| compound | space group | case | functional | remark | result |
|---|---|---|---|---|---|
| 8-formula-unit anatase TiO₂ cell containing 1 Al_Ti and 1 Cl_O | - | minimum-energy configuration among those examined, symmetry P1, at zero applied stress, ideal anatase axes ordered a ≤ b | PBEsol on r2SCAN+rVV10 geometries | not checked against measurements | mean O Born charge Z* parallel to a -3.13 e; mean Born charge of oxygen in the b direction -2.72 e; mean Z*_cc(O) -2.69 e; mean Cl Born charge Z* parallel to a -0.35 e; mean Born charge of chlorine in the b direction -1.72 e; mean Z*_cc(Cl) -1.26 e |
| gas-phase reaction TiCp(NMe2)3 + NH3 → TiCp(NH2)(NMe2)2 + HNMe2 | - | - | transition-state theory on PBE0-D3(BJ) | not checked against measurements; the barrier from the reactants' complex may be much higher | lg(k′/s⁻¹) at 200 °C and 100 Pa coreactant partial pressure, pseudo-first-order -6.4; lg(k′/s⁻¹) at 300 °C and 100 Pa coreactant partial pressure, pseudo-first-order -5.0; lg(k′/s⁻¹) at 400 °C and 100 Pa coreactant partial pressure, pseudo-first-order -4.0 |
| the aqueous reaction Si(OH)2(NH2)(OSiH3) + H3PO4 → Si(OH)2(NH2)(OP(O)(OH)2) + SiH3(OH) | - | undissociated molecules at 1 mol/L in pure water, no explicit solvent | ωB97M-V/SMD//B3LYP-D4 | checked against only a few measurements | ΔG of reaction (25 °C) 0.4 kJ mol⁻¹; ΔE_rxn (electronic) -13.8 kJ mol⁻¹ |
| Al substituting for Ti in a stack of amorphous HfO₂ sandwiched between Ti₃AlC(001) electrodes | - | electrode surface layer at interface 1, site coordination 4 Al + 1 C + 1 O, 7.2×10¹³/cm² | LAK | one site in one model; not checked against measurements | formation energy at the electrode's Fermi level, against fcc Al and hcp Ti 0.90 eV |
| gaseous RuF3 | - | name: ruthenium trifluoride | binary-encounter-Bethe (BEB) theory on Hartree-Fock orbitals with an ωB97M-V threshold | not checked against measurements; Hartree-Fock's electronic state may differ from DFT's | Maxwellian EII rate coefficient at kT_e = 2 eV 2.5e-17 m³/s; Maxwellian EII rate coefficient at kT_e = 3 eV 3.4e-16 m³/s; Maxwellian EII rate coefficient at kT_e = 5 eV 3.6e-15 m³/s; Maxwellian EII rate coefficient at kT_e = 10 eV 2.8e-14 m³/s |
| CuAl₂ | I4/mcm | Cu_Al-V_Al pair | r2SCAN | not checked against measurements | E_bind (positive = bound) for Al vacancy and Cu on Al's site 0.10 eV |
| supported Mg_4 cluster on a single layer of WSe₂ | - | putative global minimum, unreacted with the surface | r2SCAN+rVV10 | this method missed its lab check | binding energy per atom relative to isolated adatoms (positive = bound) 0.39 eV; formation energy per metal atom (reference: bulk metal) 1.16 eV; average binding energy per atom of the supported cluster, free-atom reference (positive = bound) 0.65 eV; fragmentation energy into adsorbed clusters of 2 and 2 atoms 0.84 eV |
| hydrogenated amorphous silicon carbonitride (SiCN:H) with 21% H (modelled as Si46N32C26H28) | - | reaction Si-C + HF → Si-F + H-C of one molecule with one Si-C bond, at one 1.91 Å bond picked for a low product, with the attacked Si bonded to 2 N and 2 C, and the leaving C to 1 H and 3 Si at angles of 84°, 114° and 122° to the bond | r2SCAN on r2SCAN+rVV10 geometries | not checked against measurements; the glass is a bond-switching model; this glass's gap and easiest reactions may be those of defects | energy of the pre-reaction complex relative to the gas-phase molecule and the bare glass -0.53 eV |
| Si2ON2 | Cmc21 | Pb on Si's site | r2SCAN with HSE06 band edges | such peaks were too low in GaN | emission peak energy for radiative hole capture in charge state -2 2.03 eV |
| P on S's site in free-standing monolayer 2H-MoS2 | - | - | rev-vdW-DF2 | a lower bound, as the guest's own compounds aren't counted; not checked against measurements | neutral-defect formation energy (molybdenum-rich, P from black phosphorus) 0.68 eV; neutral-defect formation energy (sulfur-rich, P from black phosphorus) 2.02 eV |
| D023 Al₃Zr | - | - | r2SCAN + Boltzmann transport with electron-phonon scattering | this method missed its lab check on Hall coefficients for a constant mean free path | low-field ordinary Hall constant at 295 K for a field applied along the a direction (positive if hole-like) -3.27 ×10⁻¹⁰ m³/C; R_H (ordinary, B → 0, B ∥ c, T = 295 K, negative if electron-like) 1.24 ×10⁻¹⁰ m³/C; ordinary Hall effect (OHE) coefficient averaged over orientations at 295 K (weak field, negative for electrons) -1.76 ×10⁻¹⁰ m³/C; μ_Hall (295 K, e-ph scattering only, from direction-averaged quantities) 18 cm² V⁻¹ s⁻¹ |
| amorphous multicomponent oxide with In, Ga and Zn cations in a mole ratio of 1:4:1 | - | O atom (bonded to 3 Ga; 1.96 Å from the defect) at an O vacancy (charge +2; the missing O was bonded to 3 Ga; nearest metals Ga at 1.8 Å, Ga at 2.1 Å, Ga at 2.3 Å, In at 2.8 Å and Ga at 3.3 Å) | r2SCAN | such values missed their lab check; a learned potential made the glass; includes a lasting rearrangement of the glass | oxygen-17 quadrupolar coupling C_Q 5.50 MHz; electric-field-gradient (EFG) asymmetry η 0.58 |